Simulation summary

V4Al3 (100) (space group #139), 4.7 Å thin film | HISS | calculated band gap Eg 0.00 eV
SnGe3 (space group P2/m), (100) surface, 6.8 Å film, hydrogen-capped | r2SCAN meta-GGA (remark: doubtful: a label or description may not fit the structure that was computed) | ionization potential 4.58 eV
CaCo6Sb4 (space group P-6m2), neutral Co vacancy (11-fold site), 33-atom cell | DFT (PBEsol) | electronic DOS in a window of about ±0.4 eV centered on the Fermi energy 0.796 states/eV per atom | spin polarisation in the vicinity of the Fermi level -5.44 % | total magnetization of the cell 2.126 μ_B | maximum local spin moment 0.326 μ_B
SbSe2 (space group #166), nanosheet, 2 layers thick | PBEsol+D3(BJ) | electronic DOS in a window of about ±0.2 eV centered on the Fermi energy 0.651 states/eV per atom
Na3TeF (space group #221) | HSE06 hybrid DFT | calculated largest energy gap near the Fermi level 3.210 eV | calculated E_gap (HOMO-LUMO) 3.210 eV
Cu2CdGeTe4 (space group #121), Bi incorporated on the Cd sublattice, 1 in every 4 substituted | optB86b-vdW | calculated E_gap (HOMO-LUMO) 0.000 eV
TaCl4 (tantalum tetrachloride) (space group #12), neutral Cl vacancy (site 2 of 3), 40-atom supercell | rVV10 (remark: doubtful: the moment doesn't fit the electron count, so bands are partly filled on this k-mesh) | total magnetization of the cell 0.859 μ_B | maximum local spin moment 0.096 μ_B
InAlS2 (space group C2) | DFT (PBEsol) | S-wave velocity of the polycrystalline material 1.557 km/s | θD from elastic constants 172.6 K
Ca2Pd4SnGe3 (space group #21) | r2SCAN+SOC | electronic DOS in a window of about ±0.4 eV centered on the Fermi energy 0.434 states/eV per atom
ZrSnSe4 (space group #31), nanosheet, 1 layer thick | r2SCAN+D3(BJ) (remark: doubtful) | work function φ 6.15 eV
ZrPd2In, film, in (110) orientation,, ~7 Å thick | DFT (PBEsol) | cell parameter a 4.789 Å | b lattice parameter 6.249 Å | mean nearest-neighbour distance 2.755 Å | separation of the outermost nuclei along the surface normal 4.863 Å
Ta2WVS8 (space group #25), neutral Ta vacancy (site 2 of 2), 24-atom supercell | HISS | total magnetization of the cell 1.001 μ_B | maximum local spin moment 0.410 μ_B
RbSrSb (100) (space group #129), 5.6 Å thin film | HSE06 hybrid DFT | calculated band gap Eg 1.11 eV
TaWMoP3 (space group #146), Hf incorporated on the W sublattice, 1 in every 4 substituted | HSE06 hybrid DFT | substitution energy -1.67 eV
CoNi2 (space group #71), neutral Ni-on-Co antisite, 27-atom supercell | DFT (PBEsol) | electronic DOS in a window of about ±0.4 eV centered on the Fermi energy 1.179 states/eV per atom | spin polarisation in the vicinity of the Fermi level -64.27 % | total magnetization of the cell 24.88 μ_B | maximum local spin moment 1.745 μ_B
Mn3Sn2, (10-11) film, about 9 Å thick, with Pb for the outermost Sn | r2SCAN meta-GGA (remark: doubtful: the result may owe much to the strain of another method's geometry) | work function φ 4.34 eV